According to PBEsol (partly with r²SCAN force constants) + T-matrix and Boltzmann transport, interstitial Au in β-Si3N4 (P63/m) (charge +1, no free-carrier scattering, 1e20 defects/cm³, averaged over directions) (remark: the same calculation in r2SCAN missed its lab check on dopants that give free carriers; the defect's scattering is probably a little low; this method makes the pure crystal's conductivity far too high) has an added thermal resistivity at 300 K of 4.2 m K/kW.